Calculated properties

Q: What does PBE give for ErNi3Ga2 (P-62m)?
A: The cell volume per atom is 14.9 Å^3/atom.

Q: What does PBEsol give for Sr2LaTaAs4 (C2/m)?
A: The DOS near EF (about ±0.2 eV) is 0.212 states/eV per atom.

Task: estimate the PBE+D3(BJ) result for TiMoS2Se2 (P3m1) (+0.5% uniaxial strain along [11-20]) (remark: doubtful: the average over energy may be far from the value at the Fermi level itself, and can even change the other way).
Answer: DOS near EF (about ±0.4 eV) 0.289 states/eV per atom

Q: What does PBEsol give for Cd2HgZnS4 (cadmium mercury zinc sulfide) (P3m1) (ε_[11-20] = -1%, uniaxial)?
A: The a-axis length is 4.044 Å, the c is 13.35 Å, the mass density is 5.476 g/cm³, the average nearest-neighbour interatomic distance is 2.449 Å, the smallest first-neighbour distance of cadmium is 2.502 Å and the distance from cadmium to the furthest atom in its first coordination sphere is 2.523 Å.

Task: estimate the LDA result for S1 Se1 Ti2 (Pmm2).
Answer: cell volume per atom 15.1 Å^3/atom

Task: estimate the PBE+D3(BJ) result for Be4 Br3 I5 (P1).
Answer: directionally averaged hole effective mass (harmonic mean) 2.668 mₑ

Task: estimate the PBE+D3(BJ) result for PbCdSe2 (lead cadmium selenide) (P-6m2).
Answer: enthalpy of formation -0.26 eV/atom

Task: estimate the r²SCAN result for HfNb3O8 (hafnium niobium oxide) (Immm).
Answer: DOS near EF (about ±0.4 eV) 0.430 states/eV per atom

Q: What does MACE-MPA-0 (machine-learned potential) give for Zn2InAl3O8 (zinc indium aluminum oxide) (Cm) (-4.5% biaxial (100) strain at constant perpendicular cell length)?
A: The strain energy is 64.58 meV per atom and the mean in-plane normal stress in the tension-positive convention is -23.89 GPa.

Task: estimate the revPBE result for a sheet of ZrTiP2Br2.
Answer: WF 5.06 eV

Task: estimate the LAK result for InGaAsSb (P3m1) (on the lattice of InGaPSb).
Answer: DOS near EF (about ±0.2 eV) 0.031 states/eV per atom

Task: estimate the PBE result for BiTaO4 (bismuth tantalum oxide) (Cmmm) (remark: without LO-TO splitting).
Answer: highest-frequency Γ mode without LO–TO splitting 741 cm-1